First-principles data

Pnma Li3PO4(101) on P63mc GaN(0001)A | r2SCAN+rVV10 with HSE06 band edges | valence-band offset (Li3PO4 minus GaN): -2.25 eV | conduction-band offset (Li3PO4 minus GaN): 2.51 eV
AlGaN2(010) [wurtzite (10-10)]/ZnSiN2(100) | r2SCAN+rVV10 with HSE06 band edges | valence-band offset (AlGaN2 minus ZnSiN2): -0.0800 eV | conduction-band offset (AlGaN2 minus ZnSiN2): -0.571 eV
NH4Lu2Be2F11 (space group R3) | DFT-r2SCAN | average volume per atom: 10.9 Å3/atom
Fm-3m PbF2(111) on P63/mmc LaSeF(0001) | r2SCAN+rVV10 with HSE06 band edges | valence-band offset (PbF2 minus LaSeF): -2.08 eV | conduction-band offset (PbF2 minus LaSeF): 0.904 eV
β-Ga2O3/β-AlGaO3 on β-Al0.5Ga1.5O3(010) | a dielectric-dependent hybrid + SOC | conduction-band offset (β-AlGaO3 minus β-Ga2O3): 1.10 eV | computed Eg(β-Ga2O3): 5.16 eV | computed Eg(β-AlGaO3): 6.26 eV
Xe(100) contacted by Zr2Si(101) | r2SCAN+rVV10 with HSE06 band edges (remark: this method failed a lab check: a barrier's change between two metals on one substrate) | electron injection barrier: 1.43 eV | hole injection barrier: 5.54 eV
Al(111)/K2S(111) | r2SCAN+rVV10 | closest atomic contact across the interface: 3.47 Å | interface dipole potential: 1.12 eV
V3Re4Co (space group Im-3m) | DFT-r2SCAN | computed electronic band gap: 0.00 eV
Cd3Zn13O2S14 (space group P-4m2), (100) surface | DFT-r2SCAN (remark: perhaps lowered by a distortion) | surface energy γ: 0.58 J/m2
Heusler Ru2TiAl (space group Fm-3m) | DFT-r2SCAN | computed electronic band gap: 0.00 eV
Mg4HgAl2Te8 (space group I-4m2) | r2SCAN+rVV10 | shear modulus: 15 GPa | modulus of elasticity: 39 GPa
Mn3Fe2B2 (space group I41/amd) | DFT-r2SCAN | average volume per atom: 10.0 Å3/atom
2H-barium nickelate (space group P63/mmc) | DFT-r2SCAN | shear modulus: 29.4 GPa | modulus of elasticity: 80.3 GPa
GaAs(110)/ZnGa2O4(110) | r2SCAN+rVV10 | work of separation (WoS): 1.15 J/m2 | closest atomic contact across the interface: 1.93 Å | interface dipole potential: -0.0269 eV
SiGe (Ge content 75%)–Si heterointerface (substrate: Si(001)) | HSE06 + SOC | conduction-band offset (Si minus Si0.25Ge0.75): -0.272 eV | valence-band offset (Si0.25Ge0.75 minus Si): 0.786 eV | computed Eg(Si0.25Ge0.75): 0.608 eV | computed Eg(Si): 1.12 eV
amorphous GeSiO4 on GaN | r2SCAN with hybrid band edges (remark: a learned potential made the glass) | valence band discontinuity (barrier for holes): 2.99 eV
Cu/GaP(001) | r2SCAN with HSE06 band edges (remark: this method failed a lab check: a barrier's change between two contacts on one III–V crystal; this method failed a lab check: a barrier's change between two nitrides or other such compounds on Si or Ge) | electron injection barrier: 1.19 eV | hole injection barrier: 1.04 eV [experiment: Cu on GaP: Schottky barrier for electrons = 1.2 eV (300 K, n-type, highest reported value)]
P-3m1 MgO2H2(0001) on P63/mmc WS2(0001) | r2SCAN+rVV10 with HSE06 band edges | valence-band offset (MgO2H2 minus WS2): -0.507 eV | conduction-band offset (MgO2H2 minus WS2): 4.53 eV
CuBr(110)/CdTe(110) | r2SCAN+rVV10 | work of separation (WoS): 0.177 J/m2 | closest atomic contact across the interface: 2.49 Å | interface dipole potential: 0.705 eV
P-3m1 Ti2O(01-11) on F-43m ZnS(110) | r2SCAN+rVV10 (remark: this method failed a lab check: work of separation) | work of separation (WoS): 1.64 J/m2
MgBr2(0001)/Pd3P2S8(0001) | r2SCAN+rVV10 | work of separation (WoS): 0.0857 J/m2 | closest atomic contact across the interface: 3.75 Å | interface dipole potential: 0.0416 eV
GeSe(100)/B6O(10-11) | r2SCAN+rVV10 with HSE06 band edges | valence-band offset (GeSe minus B6O): 0.243 eV | conduction-band offset (GeSe minus B6O): -1.23 eV
F-43m InSb(110) on Immm RbO(011) | r2SCAN+rVV10 with HSE06 band edges | valence-band offset (InSb minus RbO): 0.152 eV | conduction-band offset (InSb minus RbO): -3.26 eV
Fm-3m TiN(100) on Fm-3m Ir2P(100) | r2SCAN+rVV10 | closest atomic contact across the interface: 2.17 Å | contact potential: -2.30 eV